substitutional Pt (Si site, 4.2 Å deep) in Si-terminated RhSi(011) (MnP prototype), b < a < c setting by rev-vdW-DF2 → height of Pt above the clean surface's top atoms -4.20 Å, displacement of Pt from the lattice site 0.25 Å, distance from Pt to the nearest Si 2.41 Å, distance from Pt to the nearest Rh 2.61 Å, Bader charge of Pt -0.77 e, largest displacement of a host atom 0.40 Å
Pt in place of one Si atom in the top plane of the Si-terminated hexagonal MoSi2(10-11) surface by rev-vdW-DF2 → height of Pt above the clean surface's top atoms 0.17 Å, displacement of Pt from the lattice site 0.24 Å, distance from Pt to the nearest Si 2.34 Å, distance from Pt to the nearest Mo 2.70 Å, Bader charge of Pt -0.80 e, largest displacement of a host atom 0.11 Å
single Pt_Si defect 1.5 Å beneath the Si-terminated IrSi(011) surface, b < a < c setting by rev-vdW-DF2 → height of Pt above the clean surface's top atoms -1.57 Å, displacement of Pt from the lattice site 0.34 Å, distance from Pt to the nearest Si 2.46 Å, distance from Pt to the nearest Ir 2.60 Å, Bader charge of Pt -0.40 e, largest displacement of a host atom 0.53 Å
Pt replacing one Si atom at a depth of 3.1 Å in Ni-terminated δ-Ni₂Si(100), b < a < c setting by rev-vdW-DF2 (remark: a whole plane shifted sideways, so it may depend on the slab's size) → height of Pt above the clean surface's top atoms -2.91 Å, displacement of Pt from the lattice site 0.19 Å, distance from Pt to the nearest Ni 2.43 Å, distance from Pt to the nearest Si 2.48 Å, Bader charge of Pt -0.68 e, largest displacement of a host atom 0.75 Å
platinum replacing one host atom in the outermost plane of the copper (100) surface by rev-vdW-DF2 → height of Pt above the clean surface's top atoms 0.10 Å, displacement of Pt from the lattice site 0.10 Å, distance from Pt to the nearest Cu 2.58 Å, Bader charge of Pt -0.59 e, largest displacement of a host atom 0.07 Å
Si-terminated Mo₃Si(110) with one Si atom in the surface plane replaced by Pt by rev-vdW-DF2 → height of Pt above the clean surface's top atoms 0.24 Å, displacement of Pt from the lattice site 0.26 Å, distance from Pt to the nearest Mo 2.69 Å, Bader charge of Pt -0.84 e, largest displacement of a host atom 0.11 Å
platinum replacing one titanium atom 1.0 Å below the silicon-terminated (021) face of C49-TiSi₂, axes a < c < b by rev-vdW-DF2 (remark: the real surface would probably be partly covered by its own adatoms) → height of Pt above the clean surface's top atoms -1.35 Å, displacement of Pt from the lattice site 0.47 Å, distance from Pt to the nearest Si 2.41 Å, Bader charge of Pt -1.35 e, largest displacement of a host atom 0.47 Å
stepped Rh(211) with one Rh atom at a depth of 2.2 Å replaced by Pt by rev-vdW-DF2 → height of Pt above the clean surface's top atoms -2.23 Å, displacement of Pt from the lattice site 0.01 Å, distance from Pt to the nearest Rh 2.64 Å, Bader charge of Pt -0.23 e, largest displacement of a host atom 0.04 Å
Pt in place of one Ta atom 4.2 Å below the Si-terminated TaSi2(10-12) surface by rev-vdW-DF2 → height of Pt above the clean surface's top atoms -4.21 Å, displacement of Pt from the lattice site 0.11 Å, distance from Pt to the nearest Si 2.60 Å, Bader charge of Pt -1.02 e, largest displacement of a host atom 0.23 Å
Si-terminated PtSi(011) with one Si atom in the surface plane replaced by Pt, b < a < c setting by rev-vdW-DF2 → height of Pt above the clean surface's top atoms 0.06 Å, displacement of Pt from the lattice site 0.16 Å, distance from Pt to the nearest Si 2.36 Å, distance from Pt to the nearest Pt 2.70 Å, Bader charge of Pt -0.46 e, largest displacement of a host atom 0.38 Å
Pt in place of one Al atom 5.8 Å below the Al-terminated RuAl(100) surface by rev-vdW-DF2 → height of Pt above the clean surface's top atoms -5.77 Å, displacement of Pt from the lattice site 0.03 Å, distance from Pt to the nearest Ru 2.61 Å, distance from Pt to the nearest Al 2.97 Å, Bader charge of Pt -0.58 e, largest displacement of a host atom 0.07 Å
Pt_Rh defect 4.3 Å beneath the Al/Rh-terminated (110) surface of RhAl by rev-vdW-DF2 → height of Pt above the clean surface's top atoms -4.32 Å, displacement of Pt from the lattice site 0.01 Å, distance from Pt to the nearest Al 2.62 Å, distance from Pt to the nearest Rh 2.95 Å, Bader charge of Pt -2.11 e, largest displacement of a host atom 0.06 Å